First-principles data

Calculations on the reaction Ru(CH3NC(CH2)NCH3)(Me-amd)(CO)2* → Ru(Me-amd)(CO)2* + CH3NC(CH2)NCH3* on Ru(10-11) (Me-amd: N,N'-dimethylacetamidinate) with rev-vdW-DF2 yield a Ru–N distance in the transition state, breaking bond of 3.00 Å, an imaginary frequency of the transition state (magnitude, rigid slab) of 128 1/cm, a net adsorbate charge at the transition state from Bader analysis of -1.25 e and a ΔZPE‡ (forward) of -0.12 eV.